| Formula | Symmetry | Case | Theory | Remark | Energy of substitution [eV] |
|---|---|---|---|---|---|
| orthorhombic IrTa₄W₃ | Pmmm, no. 47 | niobium substitutional on tantalum (next to 2 Ir and 6 W), 1 in 16 | r2SCAN-L | doubtful: it includes the strain energy of another functional's geometry | 0.2 |
| monoclinic Ag₄CdGe₂S₇ | Cc, no. 9 | bismuth substitutional on germanium (site 1 of 2), 1 in 4 | MACE-MPA-0 (machine-learned potential) | - | 0.8 |
| orthorhombic La₂STe₂ | Cmc2₁, no. 36 | antimony substitutional on tellurium (10-fold site), 1 in 12 | PBEsol | - | 1.9 |
| monoclinic BiCGeSc₄ | P2₁/m, no. 11 | gold substitutional on bismuth, 1 in 4 | r2SCAN+SOC | doubtful: it includes the strain energy of another functional's geometry | -0.3 |
| monoclinic Ca₂InZn₃ | Cm, no. 8 | gallium substitutional on indium, 1 in 4 | r2SCAN+SOC | doubtful: it includes the strain energy of another functional's geometry | -0.1 |
| tetragonal AsSr₂ | I4/mmm, no. 139 | germanium substitutional on arsenic, 1 in 10 | r2SCAN+D3(BJ)-ATM | doubtful: it includes the strain energy of another functional's geometry | 1.2 |
| CaGeO₃ perovskite | Pnma, no. 62 | tin substitutional on calcium, 1 in 8 | HSE06 | - | 5.9 |
| TiS | P-6m2 | W substituting for Ti, 1 in 18 | r2SCAN | - | 3.1 |